1. substitutionally W-doped Zn$_{2}$SnO$_{4}$ (P$_{4122}$) (12.5% of Sn sites, 1.5×10²¹ cm⁻³), periodically repeated neutral dopants, lattice constants fixed at the undoped r2SCAN values, no SOC: TASK on r²SCAN geometries (remark: not checked against measurements) centroid of the majority-spin W d resonance in the conduction band, measured from the valence band maximum 3.93 eV, majority-spin conduction-band W d level, bottom relative to E$_{VBM}$ 3.73 eV, top of the tungsten d level, majority spin, in the conduction band, above the valence band edge 4.04 eV, occupancy of the W d level in the conduction band, majority spin 0.0 %, W weight of the majority-spin W d level in the conduction band 73 %